First-principles data

With r2SCAN-D4//ωB97X-D3(BJ), we obtain for the gas-phase ion-pair formation e⁻ + Si(OtBu)3 → Si(OtBu)2⁺ + OtBu⁻ + e⁻ (remark: not checked against measurements) a thermodynamic energy threshold E_thr at 0 K of 8.93 eV.

With PBE0-D3(BJ)//ωB97X-D3(BJ), we obtain for the gas-phase dissociative ionization e⁻ + GeH2Me2 → GeHMe2 + H⁺ + 2 e⁻ (remark: not checked against measurements) a thermodynamic energy threshold E_thr at 0 K of 17.12 eV.

With PBE0-D3(BJ)//ωB97X-D3(BJ), we obtain for the gas-phase ion-pair formation e⁻ + AsH2(NHMe) → AsH(NHMe)⁺ + H⁻ + e⁻ (remark: not checked against measurements) a thermodynamic energy threshold E_thr at 0 K of 9.28 eV.

Calculations on ScH2⁻ formation through loss of neutral NH2 in DEA to gaseous ScH2(NH2) with ωB97M-V//ωB97X-D3(BJ) (remark: not checked against measurements; spin-contaminated) yield a thermodynamic energy threshold E_thr at 0 K of 3.70 eV.

Calculations on the gas-phase dissociative electron attachment e⁻ + IrCp(CO)(PF3) → IrCp(PF3)⁻ + CO with ωB97M-V//ωB97X-D3(BJ) (remark: not checked against measurements) yield a thermodynamic energy threshold E_thr at 0 K of 1.15 eV.

With r2SCAN-D4//ωB97X-D3(BJ), we obtain for the gas-phase ion-pair formation e⁻ + PCl2(OiPr) → PCl(OiPr)⁺ + Cl⁻ + e⁻ (remark: not checked against measurements) a thermodynamic energy threshold E_thr at 0 K of 7.25 eV.

With PBE0-D3(BJ)//ωB97X-D3(BJ), we obtain for the gas-phase ion-pair dissociation e⁻ + GeBr2I → GeBr2⁺ + I⁻ + e⁻ (remark: not checked against measurements) a thermodynamic energy threshold E_thr at 0 K of 7.61 eV.

Calculations on Co(CO)2(NO)⁻ formation through loss of neutral H2O in DEA to gaseous Co(CO)2(NO)(OH2) with B2GP-PLYP-D3(BJ)//ωB97X-D3(BJ) (remark: not checked against measurements) yield a thermodynamic energy threshold E_thr at 0 K of -1.11 eV.